Computed values

Nb2CN (space group Cmmm), Cmmm order; PET-OMAD-S (machine-learned potential); configurational energy (Amm2 ordering taken as zero): 0.905 meV per atom
BaSrZr2O6 (space group Fm-3m); GGA-PBE (remark: doubtful: it includes the strain energy of another functional's geometry); configurational energy (Amm2 ordering taken as zero): 3.365 meV per atom
ScInN2 (space group Cmmm); GGA-PBEsol; configurational energy (Amm2 ordering taken as zero): 7.680 meV per atom